With PBEsol, we obtain for LaLuO3 crystallized in a perovskite lattice (pseudomorphic (001) layer, in-plane strain εxx = εyy = +3%, P21/m, pseudocubic axes b ≥ a, one domain, constant-strain conditions at 0 K) (remark: not checked against measurements) a secant permittivity along the film normal between ±1 MV/cm of 26.0, a field-induced polarization perpendicular to the film at 1 MV/cm of 2.21 μC/cm2 and an out-of-plane Wst at 1 MV/cm of 1.11 J/cm³.
With CCSD(T)//ωB97X-D3(BJ), we obtain for the gas-phase dissociative electron attachment e⁻ + PCl2(NEtMe) → PCl(NEtMe) + Cl⁻ (remark: not checked against measurements) a thermochemical threshold Eth(0 K) of -0.04 eV.
With ωB97X-D3(BJ), we obtain for the gas-phase ligand exchange Ti(N(CH3)2)4 + Si2H6 → TiH(N(CH3)2)3 + CH3N(CH3)SiH2SiH3 a singlet TS entropy relative to isolated reactants (T = 298 K, p = 1 bar) of -195.0 J/(mol K) and a ZPE correction to the singlet barrier height measured from the isolated reactants of 11.7 kJ mol⁻¹.
Calculations on the reaction OH* + BuNH2 → C4H10N* + H2O (BuNH2 = butylamine) on amorphous Al2O3 with 7.2 OH per 100 Å² of surface (1.11 nm² periodic slab, gas held at 10 Pa) with transition-state theory on ωB97M-V//r2SCAN+rVV10 (remark: r2SCAN+rVV10 missed its lab check on sticking probabilities; one patch of a glass that a learned potential made; the slab has a lower form) yield a lg(r_net / s⁻¹) per site, competing pathways excluded, T = 150 °C of -7.1, a lg(r_net / s⁻¹) per site, competing pathways excluded, T = 250 °C of -3.2, a lg(r_net / s⁻¹) per site, competing pathways excluded, T = 350 °C of -1.6 and a lg(r_net / s⁻¹) per site, competing pathways excluded, T = 450 °C of -1.5.
With rev-vdW-DF2, we obtain for Ta6 cluster adsorbed on the clean (-111) surface of monoclinic HfO2 (most stable structure located, not reacted with the substrate) (remark: the same calculation in r2SCAN+rVV10 missed its lab check) an E_form per atom (vs. bulk metal) of 2.16 eV, a per-atom atomization energy of the supported cluster, to free atoms and the bare surface of 6.10 eV and an energy required to break up into separate 3- and 3-atom clusters on the surface of 2.82 eV.
With r2SCAN+rVV10//rev-vdW-DF2, we obtain for the dissociation of adsorbed SiN into adsorbed N and Si on Al-terminated θ-CuAl2(001) (remark: not checked against measurements) an energy of reaction with all species adsorbed separately of -0.91 eV.
With HSE06, we obtain for Li2CuSn2 in I41/amd (geometry optimized at the r²SCAN level) a ballistic conductance per unit area across the (001) plane of 0.359 ×10¹⁵ S/m², a ballistic conductance per unit area across the (100) plane of 0.440 ×10¹⁵ S/m², a ballistic conductance per unit area across the (110) plane of 0.438 ×10¹⁵ S/m², a ballistic conductance per unit area across the (101) plane of 0.440 ×10¹⁵ S/m² and a ballistic conductance per unit area across the (111) plane of 0.438 ×10¹⁵ S/m².
Calculations on tetrakis(dimethylamido)titanium adsorbed on a full inhibitor layer of bis(dimethylamino)dimethylsilane (bound by SiMe2(NMe2)2 + H* → SiC4H12N* + C2H7N; 2.0 per nm²) on amorphous TiO2 with 4.1 OH per 100 Å² of surface (A = 1.46 nm² per cell) with transition-state theory on rev-vdW-DF2//r2SCAN+rVV10 (remark: not checked against measurements; one patch of a glass that a learned potential made; with estimated vibrations) yield an Arrhenius parameter Ea of molecular desorption at 250 °C of 0.66 eV, a log10 of the molecular desorption rate constant in s⁻¹ at 150 °C of 11.0 and a log10 of the molecular desorption rate constant in s⁻¹ at 250 °C of 12.5.
With HISS, we obtain for an N vacancy near the interface of SiO2 on Si3N4 (within a-Si3N4, 5.0 Å beyond interface 2, first shell of 3 Si) (remark: one site in one model; one charge is only metastable; the glass itself may hold the carrier; not converged with the cell's size; the same calculation in HSE06 missed its lab check) a (-2/-3) charge transition level above the VBM of amorphous Si3N4 of 5.42 eV.
With r2SCAN with HSE06 band edges, we obtain for Mo_Ge in GeSi3 in P-4m2 (atomically ordered alloy, each species in equilibrium with its pure elemental phase) (remark: not checked against measurements) a defect formation energy at mid-gap of 2.76 eV and a most stable charge state with the Fermi level at midgap of 0.00 e.
Calculations on the protonolysis reaction AlCl3 + HN(CH3)2 → Al(N(CH3)2)Cl2 + HCl in the gas phase with ωB97X-D3(BJ) yield a r(Al–N) for the bond formed in the first product of 1.75 angstrom, a Mayer bond order (MBO) of the newly formed Al–N bond in the first product of 1.25, a Hirshfeld charge of Al in the first product of 0.55 e, a length of the newly formed H–Cl bond in the second product of 1.28 angstrom and a Mayer's bond order for the new hydrogen-chlorine bond in the second-listed product of 0.99.
With r2SCAN, we obtain for an O atom (bonded to 3 In and 1 Zn; 3.43 Å from the defect) at interstitial H (charge -1; as a hydroxyl; nearest metals Ga at 2.4 Å, Zn at 2.5 Å, Ga at 2.8 Å, Ga at 2.9 Å and In at 3.0 Å) in amorphous In-Ga-Zn-O (In:Ga:Zn = 4:2:3) (remark: not checked against measurements; a learned potential made the glass; it may ionize in a larger cell; metals trap two of the electrons, and in HSE06 such forms are almost never as stable as charge +1; includes a lasting rearrangement of the glass; without the cell's charged background, about 0.2 eV higher per unit of positive charge; with the core hole its sign may differ) an O 1s binding energy shift without final-state effects, relative to the O average in the defect-free film of -0.06 eV and an initial-state ΔBE(O 1s) vs. the same atom without the defect of -0.36 eV.
With r2SCAN, we obtain for the Σ7 (41-50) twin boundary in WC-type TaN (remark: not checked against measurements; a lower structure may exist) an interfacial energy of the grain boundary of 2.316 J m-2 and a ΔV/A of 0.27 angstrom.
Calculations on the Si(NHSiH3)2(OH)-OSiH3 + F⁻ reaction in water (Si–O cleavage, silicon oxynitride cluster model) (associative attack at 1 molar etchant, with 3 more water molecules included explicitly) with ωB97M-V/SMD//B3LYP-D4 (remark: this method missed its lab check) yield a ΔG‡ at 25 °C (maximum rise in G from the reactants or any prior minimum) of 68.7 kJ mol⁻¹, a common logarithm of the transition-state theory (TST) rate per bond per second in 1 molar etchant at 25 °C of 0.8 and a log10 of the dilute-limit bimolecular TST rate constant per bond in M⁻¹ s⁻¹ at 25 °C of 0.8.
Calculations on a free-standing (111) film of 8 cation layers cut from monoclinic (P21/c) ZrO2 (bare) with r2SCAN+rVV10 (remark: not checked against measurements) yield an effective coordination number (ECoN) of cation layer 1, counted from the surface (average of the two surfaces) of 5.5, an effective coordination number (ECoN) of cation layer 2, counted from the surface (average of the two surfaces) of 6.7, an effective coordination number (ECoN) of cation layer 3, counted from the surface (average of the two surfaces) of 6.7 and an effective coordination number (ECoN) of cation layer 4, counted from the surface (average of the two surfaces) of 6.7.
With r2SCAN-D4//ωB97X-D3(BJ), we obtain for the gas-phase dissociative electron attachment e⁻ + SnHMe → SnH⁻ + CH3 (remark: not checked against measurements) a thermochemical threshold Eth(0 K) of 0.79 eV.
Calculations on gaseous TiCl2(NEtMe) (name: dichloro(ethylmethylamido)titanium) with ωB97X-D3(BJ) yield a Ti–Cl distance (center to ligand) of 2.233 angstrom, a r(Ti-N) of 1.853 angstrom, a θ(Cl–Ti–Cl) of 124 degrees and a Cl-Ti-N bond angle of 118 degrees.
Calculations on a Ga atom (neighbours O at 1.87, 1.89, 1.91, 1.97 and 2.07 Å; nearest metal Ga at 2.95 Å) in amorphous In-Ga-Zn-O (In:Ga:Zn = 3:1:2) (pristine structure from quench run 4) with r2SCAN (remark: not checked against measurements; a learned potential made the glass) yield a Ga 1s binding energy shift without final-state effects, relative to the Ga average in the defect-free film of -0.33 eV.
With LC-ωPBE-D3(BJ)/SMD//B3LYP-D4 with no outer waters, we obtain for the aqueous conversion of [CuO(H2O)4]⁺ (square pyramidal, triplet) to [Cu(OH)2(H2O)2]⁺ (square planar, singlet) (equation balanced using liquid H2O) (remark: not checked against measurements) a ΔG°(25 °C) of 21.8 kJ mol⁻¹.
Calculations on vacancy-mediated migration of tin in TiAl3 (titanium trialuminide) in I4/mmm (Al-site substitutional–vacancy pair, vacancy also on the Al site) with r2SCAN (remark: not checked against measurements; an upper bound; activation energies built on it missed their lab check) yield an Em in the (001) plane of 1.04 eV, an upper bound on the migration barrier for three-dimensional diffusion of 1.64 eV and a highest transition-state energy among the impurity hops, referenced to the ground-state impurity–vacancy complex of 0.84 eV.
Calculations on an In atom (bonded to 6 O; 3.77 Å from the defect) at an O vacancy holding two H (charge 0; as two H on metals; the missing O was bonded to 3 In; nearest metals In at 2.0 Å, In at 2.2 Å, In at 2.5 Å, Zn at 2.6 Å and In at 3.6 Å) in amorphous In-Ga-Zn-O (In:Ga:Zn = 3:1:1) with HSE06 on r2SCAN geometries (remark: such values missed their lab check, which had only other elements; a learned potential made the glass) yield a ¹¹⁵In NQCC (C_Q) of -352 MHz.
With ωB97M-V/C-PCM//B3LYP-D4, we obtain for the SiF(CH2SiH3)3 + H2O reaction yielding SiH3(CH3) + SiF(OH)(CH2SiH3)2 in water (undissociated species, c = 1 mol/L, pure H2O as implicit solvent only) (remark: checked against only a few measurements) a ΔG_rxn at 25 °C of -104.1 kJ mol⁻¹.
With transition-state theory on ωB97M-V//r2SCAN+rVV10, we obtain for the reaction AsH3 → AsH2* + H* (opening one of the surface's Si-Si bonds) on (110)-oriented silicon terminated with one hydrogen per topmost surface atom (1.25 nm² periodic slab, gas held at 10 Pa) (remark: r2SCAN+rVV10 missed its lab check on sticking probabilities; the product can fall back, so it assumes a further step that takes 1 s; with estimated vibrations) a lg(r_net / s⁻¹) per site, competing pathways excluded, T = 150 °C of -23.9, a lg(r_net / s⁻¹) per site, competing pathways excluded, T = 250 °C of -19.0, a lg(r_net / s⁻¹) per site, competing pathways excluded, T = 350 °C of -15.7 and a lg(r_net / s⁻¹) per site, competing pathways excluded, T = 450 °C of -13.4.
Calculations on SiI3OH adsorbed on Si-terminated hexagonal MoSi2(10-11) with detailed balance with unit sticking on optB88-vdW//rev-vdW-DF2 (remark: the same calculation in rev-vdW-DF2 missed its lab check on binding energies) yield a common logarithm of the desorption rate coefficient k_des in s⁻¹ at 200 °C of 8.9, a common logarithm of the desorption rate coefficient k_des in s⁻¹ at 300 °C of 10.4 and a common logarithm of the desorption rate coefficient k_des in s⁻¹ at 400 °C of 11.5.